According to PET-OMat-S (machine-learned potential), Au on the Ir site (Au(Ir)) in Ir1 Mo6 Pt1 (Pm-3, No. 200) (site fraction 1/4) has a substitution energy E_sub of 1.07 eV.
According to DFT-PBEsol, a neutral Te antisite on the Se site (Te(Se)) in a sheet of In2 Se1 Te1 (supercell of 36 atoms) (remark: doubtful) has a valence band maximum below the vacuum level of 5.56 eV.
According to DFT-r2SCAN, Zn substituting for As in LaPtAs (P63/mmc) (1 in 12) has a density of states within about 0.4 eV of the Fermi energy of 0.310 states/eV per atom.
According to DFT-r2SCAN, Sc8C5 (C2/m) has a density of states within about 0.4 eV of the Fermi energy of 0.505 states/eV per atom.
At the DFT-HSE06 level, S3 Se1 Sn1 Sr2 (Ama2, No. 40) shows a calculated largest gap near EF of 3.217 eV and a calculated E_LUMO − E_HOMO of 3.217 eV.
According to r2SCAN+rVV10, a neutral missing Se atom (v(Se)) (site 1 of 2) in Sc4 Se3 Te1 (Pmmm, No. 47) (supercell of 32 atoms) has a density of states within about 0.4 eV of the Fermi energy of 0.656 states/eV per atom.
At the DFT-r2SCAN level, a slab cut parallel to the (0001) plane of Co1 Ni2 (roughly 12 Å in thickness, a {111} face of the cubic parent, outermost nickel substituted with platinum) shows a work function φ of 4.97 eV.
At the OFR2 level, Ba2OHI (C2/m) shows an orientationally averaged effective hole mass (harmonic average) of 2.392 m₀.
According to DFT-r2SCAN, a neutral N vacancy (site 1 of 2) in Hf2TiMo3N6 (P1) (36-atom cell, from the pure elements) has a formation energy of 3.33 eV.
According to DFT-HSE06, Ru on the Nb site (Ru(Nb)) in fergusonite LuNbO4 (C2/c, No. 15) (dopant: Ru, 25%) has a calculated largest gap near EF of 1.951 eV, a calculated E_LUMO − E_HOMO of 1.951 eV, a total spin magnetic moment of the cell of 1 μ_B and a maximum spin magnetic moment on a single atom of 0.555 μ_B.
At the DFT-PBEsol level, the (11-20) surface of SrFeO6I (P312) (7.8 Å film) (remark: not the ground state; doubtful: the cell isn't fully relaxed) shows a magnetization M of 0.33 μB per atom.
At the PET-MAD-S 1.6+D3(BJ) (machine-learned potential) level, P2 S6 Ti1 (R3, No. 146) shows an incompressibility of 23 GPa.
According to r2SCAN+rVV10, a neutral missing Fe atom (v(Fe)) in Fe1 Ni1 O6 Sr2 (Fm-3m, No. 225) (supercell of 40 atoms) has a density of states within about 0.4 eV of the Fermi energy of 0.488 states/eV per atom, a spin polarisation of the electronic states near the Fermi level of -51.13 % and a maximum spin magnetic moment on a single atom of 2.821 μ_B.
At the vdW-DF2 level, Ag on the Au site (Ag(Au)) (site 4 of 5) in Au14 Cu1 Mg1 (P4/mmm, No. 123) (site fraction 1/28) shows a density of states within about 0.4 eV of the Fermi energy of 0.293 states/eV per atom.
At the HISS level, Si on the Sb site (Si(Sb)) in Ca3 In1 N1 Sb2 (Immm, No. 71) (site fraction 1/10) shows a density of states within about 0.4 eV of the Fermi energy of 0.213 states/eV per atom.
According to DFT-HSE06, BaMg2N2O8 (P-3) has a formation energy of -1.37 eV atom⁻¹.
At the DFT-PBEsol level, Al2 As1 B2 N3(010) (Cm, No. 8) (5.3 Å thick layer) shows an electron affinity χ of 4.01 eV.
According to DFT-HSE06, Hf on the Zr site (Hf(Zr)) (site 1 of 2) in Ga1 Ir2 Ni1 Zn2 Zr3 (Cm, No. 8) (site fraction 1/9) has a substitution energy E_sub of 0.04 eV.
According to r2SCAN+SOC, hexagonal Ti3Sn(10-11) (6.9 Å thick layer) has a surface energy per unit area of 1.98 J/m2.
According to PBEsol+DMFT, Fe1 Ni1 Zn2 (P4mm, No. 99) has a largest persistent d-electron local moment in the paramagnet of 1.886 μ_B and an instantaneous d-shell moment (maximum over sites) of 2.349 μ_B.
At the DFT-PBEsol level, Cd on the Pd site (Cd(Pd)) (15-fold site) in Ca1 Pd12 (P6/mmm, No. 191) (dopant: Cd, 2.78%) shows a density of states within about 0.4 eV of the Fermi energy of 1.327 states/eV per atom.
At the r2SCAN+rVV10+SOC level, Sc on the Zr site (Sc(Zr)) in Te4 Ti1 Zr1 (P2/m, No. 10) (site fraction 1/4) (remark: doubtful: it includes the strain energy of another functional's geometry) shows a substitution energy E_sub of -0.46 eV.
At the r2SCAN+SOC level, Cl substituting for Se (next to 1 Mg and 3 Sc) in MgYSc4Se8 (R3m) (1 in 16) (remark: doubtful: it includes the strain energy of another functional's geometry) shows a substitution energy E_sub of 0.38 eV.
According to DFT-HSE06, I2 In1(001) (Pnna, No. 52) (5.5 Å thick layer) has an electron affinity χ of 3.48 eV.
At the DFT-r2SCAN level, Cu on the Ni site (Cu(Ni)) in δ-Al3Ni2 (P-3m1, No. 164) (site fraction 1/18) shows a unit-cell parameter a of 4.014 Å, a length of lattice vector c of 4.863 Å, a mean dopant-site bond length (CN = 11) of 2.563 Å and a volume change per atom of 0.374 %.
At the DFT-PBEsol level, Mn on the Fe site (Mn(Fe)) in Fe1 La2 Na1 O6 (R-3, No. 148) (site fraction 1/4) shows a substitution energy E_sub of -0.74 eV.
At the r2SCAN+rVV10 level, the (010) surface of CoNi2Te2 (Ibam) (20.7 Å film) shows a density of states within about 0.2 eV of the Fermi energy of 0.630 states/eV per atom.
According to DFT-HSE06, Bi2 Ce1 Li3 (P-3m1, No. 164) has a maximum spin magnetic moment on a single atom of 0.992 μ_B.
At the SevenNet-l3i5 (machine-learned potential) level, a neutral interstitial H atom (H(i)) in Fe1 Mn1 Si2 (P21, No. 4) (32-atom cell, chemical potentials of the pure elements) shows a formation energy of 0.69 eV.
At the DFT-PBEsol level, a slab cut parallel to the (001) plane of Al1 Ga1 Sc1 (thickness ≈ 8 Å, indices referred to the ordered cell, In substituted for the outermost Ga) shows a work function φ of 3.68 eV.
At the HSE06+D3(BJ) level, a neutral missing O atom (v(O)) (next to 4 Bi) in Ba1 Bi4 Cl2 O6 (I4/mmm, No. 139) (26-atom cell, chemical potentials of the pure elements) (remark: doubtful: it includes the strain energy of another functional's geometry) shows a formation energy of 3.81 eV.
According to DFT-PBEsol, Ga1 Sb1(100) (I-4m2, No. 119) (10.9 Å thick layer) has a work function φ of 4.42 eV. Experimentally, Ga1 Sb1 (F-43m) has a work function of 4 eV (single crystal, (100) face, p-type).